First-principles data

## La3Cu3Bi4 [I-43d]
r²SCAN+rVV10 results
mean Bader basin volume (La): 22.8 Å³
mean Bader basin volume (Cu): 17.1 Å³
mean Bader basin volume (Bi): 33.0 Å³

## orthorhombic LiBaPuS3 [Cmcm, no. 63]
r2SCAN results
electron density of states mass: 11 m_e
effective density of conduction states at 300 K: 9.4e+20 per cm³
distance to the next conduction band of its spin: 0.00 eV
hole mass: 1.5 m_e
hole density of states mass: 2.0 m_e
effective density of valence states at 300 K: 6.9e+19 per cm³